Simulation summary

Si, substitutional N atom complexed with a substitutional Pt atom, charge 0, spin 1/2, about C1 symmetry, nucleus: Si with 3 Si at 2.35 to 2.36 Å and 1 Pt at 2.37 Å, 2.37 Å from the atom with the most spin by DD-PBE0 on HSE06 geometries (remark: this charge is never the stable one) → ∫(ρ↑ − ρ↓) dV over the atom's Voronoi cell 0.171 electrons